Calculated properties

Iron substituting for vanadium in β-silver vanadium trioxide (space group Cm) (site 2a at 0.42 0 0.64, in equilibrium with the phases into which the crystal would decompose) was studied in r2SCAN with HSE06 band edges (remark: further charges may be stable), where its formation energy E_f of the defect with charge +3 for a Fermi level at the top of the valence band equals 2.25 eV, its formation energy E_f of the defect with charge 0 for a Fermi level at the top of the valence band equals 1.61 eV, its formation energy E_f of the defect with charge -1 for a Fermi level at the top of the valence band equals 3.01 eV and its formation energy E_f of the defect with charge -2 for a Fermi level at the top of the valence band equals 4.93 eV.
Within r2SCAN with HSE06 band edges, phosphorus substituting for sulfur in B3 beryllium monosulfide (in the growth that favours it most) is found to have a formation energy E_f of the defect with charge +1 for a Fermi level at the top of the valence band of 1.08 eV, a formation energy E_f of the defect with charge 0 for a Fermi level at the top of the valence band of 1.34 eV and a formation energy E_f of the defect with charge -1 for a Fermi level at the top of the valence band of 3.06 eV.